DFT results

[DFT (r2SCAN)] CuCdAlSe3 in Cm: average volume per atom = 24 Å³ per atom
[DFT (r2SCAN)] trigonal RuRh in P3̄m1, uniaxial strain ∥ [112̄0]: +3%: average volume per atom = 14 Å³ per atom
[PET-OMat-S (machine-learned potential)] Ti2As in Pnma: average volume per atom = 16 Å³ per atom
[SevenNet-l3i5 (machine-learned potential)] Fe5InAl4 in P4/mmm: incompressibility = 183 GPa
[vdW-DF2] orthorhombic K₂TlBr₃ in Immm: Debye temperature from elastic constants = 143.8 K
[HSE06+D3] monoclinic C₂₂H₁₈B₂ in P2₁/c, pressure: 8 GPa: theoretical band-gap energy = 2.3 eV
[HISS] cubic CrCu₇ in Fm3̄m: magnetic moment per atom = 0.6 Bohr magnetons per atom
[DFT-PBEsol] trigonal Ag₃AlGa₂S₆ in P31m, P31m chemical order, 33% hetero-pairs: average volume per atom = 18 Å³ per atom
[hybrid DFT (HSE06)] FePt3Pd3 in Cm: mean density of states in a window of roughly ±0.2 eV centred on E_F = 0.577 states/eV per atom, degree of spin polarisation around E_F = -51.85 %, maximum site-projected spin moment = 3.679 μ_B
[DFT (r2SCAN)] orthorhombic ordered InTe₀.₅S₀.₅ in Ima2, biaxial ε_∥ = +1.2%, (001) plane: maximum first-shell bond length around indium = 4.266 Å, out-of-plane strain normal to (001) = -0.974 %
[optB88-vdW+SOC] Mg5CoS6 in C2/m: mean density of states in a window of roughly ±0.4 eV centred on E_F = 0.468 states/eV per atom, maximum site-projected spin moment = 2.222 μ_B, magnitude of the largest atomic orbital magnetic moment = 0.243 μ_B
[DFT-PBEsol] tetragonal Pt₃PdIn₂ in P4/mmm (remark: doubtful: the cell is unstable against strain in DFT): second-order elastic constant C44 = 64.87 GPa, Poisson's ratio from the Hill-averaged bulk and shear moduli = 0.414
[rVV10] triclinic C₁₄H₁₆Cl₂N₂O₆ in P1̄, pressure: 8 GPa: theoretical band-gap energy = 1.2 eV
[DFT-PBEsol] Ti3Se4 in C2/m, -0.75% uniaxial strain along [001]: mean density of states in a window of roughly ±0.2 eV centred on E_F = 0.832 states/eV per atom, degree of spin polarisation around E_F = 18.01 %, maximum site-projected spin moment = 0.308 μ_B, energy difference ΔE with respect to the unstrained lattice = 0.157 meV per atom, σ (uniaxial, tension positive) = -0.376 GPa
[DFT-PBEsol] monoclinic Mg₃Hg₂ZnTe₆ in Cm: CBM effective mass = 0.09 mₑ
[SCAN+rVV10] trigonal TiMnCrO₆ in P312 (remark: not the ground state): mean density of states in a window of roughly ±0.2 eV centred on E_F = 0.348 states/eV per atom, degree of spin polarisation around E_F = 100 %, maximum site-projected spin moment = 2.694 μ_B